First-principles data

Compound	Symmetry	System	Theory	Remark	Average volume per atom [A^3/atom]
AlB6N4P3	Cm	-	PET-MAD-S 1.6 (machine-learned potential)	doubtful: it relaxed to a cell whose proportions differ from the given one's by over 8%	9.3
MoSi7C8	R3m	uniaxially strained by +0.5% along [0001]	MACE-MPA-0 (machine-learned potential)	-	10.8
ZnHF	F-43m	-	PBEsol	-	9.7
TiWO5	Pm	-	PBEsol	-	11.9
LaBi3O8	Cm	+1.5% equibiaxial strain in (100)	MACE-MPA-0 (machine-learned potential)	-	15.8
Fe2CoNi	P4/mmm	-2% equibiaxial strain in (001)	EAM (force field)	-	11.4
Mo2Ni3P	P63/mmc	-1.5% equibiaxial strain in (10-10)	PBEsol	-	11.4
Ca3Ag3As2P	P3	-	PBEsol	-	20.1
Hg3Sb	Fm-3m	-	PBE	-	26.2
Sr2ZrGeO6	Fm-3m	-	PBEsol+U	-	12.4
ordered InP0.75As0.25	R3m	-1% equibiaxial strain in (0001)	GFN1-xTB (tight binding)	-	26.6
ordered Ba0.5Sr0.5ZrO3	Amm2	+0.8% equibiaxial strain in (100)	rigid-ion Morse (force field)	doubtful	14.8
CaMnSe3	I4/m	-0.75% biaxial strain in the (110) plane	PBE	not the ground state	22.2
CoNi2Si6	P-3m1	-1.5% equibiaxial strain in (0001)	PBEsol	-	12.5
ordered W0.75Mo0.25O3	I4mm	-0.75% equibiaxial strain in (100)	PET-OMat-S (machine-learned potential)	-	14.1
SnPbS4	P3m1	-	r²SCAN+D3(BJ)	-	23.7